Computed values

With HSE06+D3, we obtain for a two-dimensional crystal of rhombohedral gallium telluride (R3̄m) (layer count 1) a mean nearest-neighbor separation of 2.554 Å, a thickness between the outermost atoms of 4.941 Å and a unit cell dimension a of 4.084 Å. Calculations on a (0001) slab of NiCo₂Ta (around 12 Å in thickness, indices relative to the ordered structure's axes, outermost Co exchanged for Ru) with DFT-PBEsol yield a mean nearest-neighbor separation of 2.502 Å, a thickness between the outermost atoms of 10.54 Å and a distance from a substituted site to the nearest host atom in the film of 2.557 Å. With DFT-r2SCAN, we obtain for orthorhombic AlZn₅Cu₆(010) surface (Cmmm) (film thickness 6.3 Å) a mean nearest-neighbor separation of 2.507 Å, a distance between the top and bottom atomic planes of the slab of 4.285 Å and a minimum distance between any two atoms of 2.478 Å. Calculations on orthorhombic Ag₄Zr(001) surface (Immm) (film thickness 14.5 Å) with DFT-r2SCAN yield a mean nearest-neighbor separation of 2.866 Å, a distance between the top and bottom atomic planes of the slab of 13.11 Å and a minimum distance between any two atoms of 2.850 Å. With DFT-r2SCAN, we obtain for rhombohedral Al₃Mo₂V₂(0001) surface (R3̄m) (film thickness 6.1 Å) a mean nearest-neighbor separation of 2.521 Å, a distance between the top and bottom atomic planes of the slab of 5.091 Å and a minimum distance between any two atoms of 2.503 Å. Calculations on hexagonal AuTa₄C₂As(112̄0) surface (P6̄m2) (film thickness 4.8 Å) with DFT-r2SCAN yield a mean nearest-neighbor separation of 2.246 Å, a distance between the top and bottom atomic planes of the slab of 4.037 Å and a minimum distance between any two atoms of 2.062 Å. Calculations on a (100) slab of SnPd₂Ca (around 8 Å in thickness, indices relative to the ordered structure's axes, outermost Sn exchanged for Ge) with DFT-PBEsol yield a mean nearest-neighbor separation of 2.596 Å, a thickness between the outermost atoms of 6.216 Å and a distance from a substituted site to the nearest host atom in the film of 2.423 Å. With DFT-r2SCAN, we obtain for hexagonal Ti₅Mg(112̄0) surface (P6̄m2) (film thickness 5.8 Å) a mean nearest-neighbor separation of 2.749 Å, a distance between the top and bottom atomic planes of the slab of 4.963 Å and a minimum distance between any two atoms of 2.676 Å.